Computed values

[optB88-vdW] SrCaIr2Si2 (P4mm), neutral strontium vacancy, 24-site supercell, all Δμ = 0 relative to the elemental phases (remark: doubtful: it includes the strain energy of another functional's geometry): energy of formation = 2.46 eV
[MACE-MPA-0 (machine-learned potential)] ThIrSi3 (I4mm), neutral silicon on the iridium site, biaxially strained by -2% in the (001) plane (ordered-cell indices), supercell of 25 atoms, chemical potentials of the pure elements: energy of formation = 3.88 eV
[DFT-HSE06] V6RhCu (Pm-3), neutral carbon at an interstitial site, 32-site supercell, all Δμ = 0 relative to the elemental phases (remark: doubtful: it includes the strain energy of another functional's geometry): energy of formation = 0.91 eV
[DFT (LDA)] TaPtSe2Te2 (P-3m1), neutral selenium vacancy, 24-site supercell, all Δμ = 0 relative to the elemental phases (remark: doubtful: it includes the strain energy of another functional's geometry): energy of formation = 2.10 eV
[DFT-r2SCAN] Mg3Cd2Zn3O8 (P3m1), neutral zinc vacancy (site 2 of 3), 48-site supercell, all Δμ = 0 relative to the elemental phases: energy of formation = 6.08 eV
[DFT-PBEsol] SrMgCu2 (P63/mmc), neutral Mg-on-Cu antisite, 32-atom cell, from the pure elements: energy of formation = 0.43 eV
[DFT-r2SCAN] Ti2Ru2NiAl (P3m1), neutral ruthenium vacancy (next to 3 Al, 3 Ni, 3 Ru and 5 Ti), 36-site supercell, all Δμ = 0 relative to the elemental phases: energy of formation = 1.63 eV
[DFT-PBEsol] Ga8P5As3 (P1), neutral phosphorus on the arsenic site (site 2 of 3), 32-site supercell, all Δμ = 0 relative to the elemental phases: energy of formation = -0.20 eV
[DFT-HSE06] In7AsSb6 (I-4m2), neutral Sb interstitial, 28-atom cell, from the pure elements (remark: doubtful: it includes the strain energy of another functional's geometry): energy of formation = 2.76 eV
[DFT-HSE06] LaRhGa (P4/nmm), neutral rhodium on the lanthanum site, 24-site supercell, all Δμ = 0 relative to the elemental phases (remark: doubtful: it includes the strain energy of another functional's geometry): energy of formation = 2.36 eV
[MACE-MPA-0 (machine-learned potential)] NbTi3O8 (Pmm2), neutral niobium on the titanium site (site 3 of 3), 24-site supercell, all Δμ = 0 relative to the elemental phases: energy of formation = 2.63 eV
[optB88-vdW] PdSnS (P213), neutral tin vacancy, 24-site supercell, all Δμ = 0 relative to the elemental phases (remark: doubtful: it includes the strain energy of another functional's geometry): energy of formation = 2.78 eV
[DFT-r2SCAN] MgTi2C (R-3m), neutral magnesium on the titanium site, 28-site supercell, all Δμ = 0 relative to the elemental phases: energy of formation = 1.79 eV
[PET-OMAD-S (machine-learned potential)] Pb6SnSe4Te3 (Cm), neutral tellurium on the selenium site (site 2 of 4), 42-site supercell, all Δμ = 0 relative to the elemental phases: energy of formation = 0.35 eV
[rSCAN] K2SnTeO6 (R3), neutral potassium vacancy (site 2 of 2), 40-site supercell, all Δμ = 0 relative to the elemental phases (remark: doubtful: it includes the strain energy of another functional's geometry): energy of formation = 5.09 eV
[PET-OMat-S (machine-learned potential)] Mn5Fe7Pd2Ni2 (Pm), neutral nickel vacancy (next to 8 Fe and 4 Mn), 32-site supercell, all Δμ = 0 relative to the elemental phases: energy of formation = 2.11 eV
[DFT-HSE06] ScMnFe4 (F-43m), neutral scandium on the iron site, 24-site supercell, all Δμ = 0 relative to the elemental phases (remark: doubtful: it includes the strain energy of another functional's geometry): energy of formation = 1.21 eV
[DFT-HSE06] TaNiSi (P-62m), neutral nickel vacancy, 27-site supercell, all Δμ = 0 relative to the elemental phases (remark: doubtful: it includes the strain energy of another functional's geometry): energy of formation = 2.29 eV
[SevenNet-l3i5 (machine-learned potential)] Sn7Si5 (Pm), neutral silicon vacancy (site 4 of 5), supercell of 24 atoms, under silicon-rich conditions: energy of formation = 1.14 eV
[DFT-HSE06] Hf6PdAs2 (P31m), neutral arsenic vacancy, 27-site supercell, all Δμ = 0 relative to the elemental phases (remark: doubtful: it includes the strain energy of another functional's geometry): energy of formation = 5.01 eV
[DFT-r2SCAN] Pb7SSe4Te2 (I4mm), neutral Se vacancy (site 4 of 4), 28-atom cell, from the pure elements: energy of formation = 2.17 eV
[r2SCAN+SOC] SrLa2Bi9 (P4/mmm), neutral bismuth vacancy (site 3 of 4), 24-site supercell, all Δμ = 0 relative to the elemental phases (remark: doubtful: it includes the strain energy of another functional's geometry): energy of formation = 0.34 eV
[DFT-PBEsol] SmCoIn5 (P4/mmm), neutral cobalt vacancy, 28-site supercell, all Δμ = 0 relative to the elemental phases (remark: not the ground state): energy of formation = 0.67 eV
[DFT-r2SCAN] Ni2CuIn (I-4m2), neutral copper vacancy, 32-site supercell, all Δμ = 0 relative to the elemental phases: energy of formation = 0.60 eV
[DFT-PBEsol] Ga3AlPAs3 (P3m1), neutral gallium vacancy (next to 3 As and 1 P), 32-site supercell, all Δμ = 0 relative to the elemental phases (remark: doubtful): energy of formation = 3.33 eV
[DFT-HSE06] RhIn4 (P2/m), neutral indium on the rhodium site, supercell of 30 atoms, under indium-rich conditions (remark: doubtful: it includes the strain energy of another functional's geometry): energy of formation = 0.73 eV
[DFT-HSE06] Zr4Ru7Si6 (Im-3m), neutral ruthenium vacancy (12-fold site), 34-site supercell, all Δμ = 0 relative to the elemental phases (remark: doubtful: it includes the strain energy of another functional's geometry): energy of formation = 2.62 eV
[DFT-r2SCAN] Hf4MoC3N2 (R-3m), neutral hafnium vacancy (site 1 of 2), 30-site supercell, all Δμ = 0 relative to the elemental phases: energy of formation = 5.17 eV
[DFT-r2SCAN] InGa5P3As3 (Pmm2), neutral arsenic on the gallium site (next to 4 As), 24-site supercell, all Δμ = 0 relative to the elemental phases: energy of formation = 2.45 eV
[MACE-MPA-0 (machine-learned potential)] TaWS3Se (Pm), neutral S vacancy (site 2 of 6), 24-atom cell, from the pure elements (remark: doubtful: it includes the strain energy of another functional's geometry): energy of formation = 2.95 eV
[DFT-HSE06] Ru2NiCuAl2 (P4mm), neutral nickel on the copper site, 24-site supercell, all Δμ = 0 relative to the elemental phases (remark: doubtful: it includes the strain energy of another functional's geometry): energy of formation = -0.15 eV
[DFT-r2SCAN] Hf2N (Pnnm), neutral interstitial nitrogen, supercell of 24 atoms, under nitrogen-rich conditions (remark: doubtful): energy of formation = -3.26 eV